CrPCl, two-dimensional (2D) nanosheet; vdW-DF-C09; net magnetic moment: 0.7 μB/atom
Ag2Se (space group Fm-3m, #225); PBEsol+D3(BJ); formation energy: 0.1 eV/atom; vs observed: Ag2Se (α (naumannite), P212121): formation enthalpy -42.73 kJ/mol (solid-state EMF cell)
HfNbVTiSi8 (space group Cm, #8), (1,1) superlattice; DFT-PBEsol; density: 5.740 g/cm³; mean distance to the nearest neighbour: 2.484 Å; lattice constant a: 13.59 Å; lattice constant b: 3.539 Å; lattice constant c: 7.158 Å; β of the conventional cell: 90.05 °
PtNiSe2, two-dimensional (2D) nanosheet; PET-OMat-S (machine-learned potential) (remark: doubtful: it includes the strain energy of another functional's geometry); formation energy: -0.2 eV/atom
SnPbSi2Ge4 (space group P3m1, #156), (1,1) superlattice; GFN1-xTB (tight binding); volume: 27 Å³/atom
Pb2Sn2S2TeSe (space group Pm), 1 + 1 superlattice; mBJ; hole mass (harmonic mean over directions): 0.155 m_e
ordered W0.75Mo0.25 (space group P2/m, #10); revPBE (remark: doubtful: it includes the strain energy of another functional's geometry); formation energy: 0.0 eV/atom
NbSe2, two-dimensional (2D) nanosheet, bilayer, parallel stacking, Se over Se; rev-vdW-DF2; work function: 5.8 eV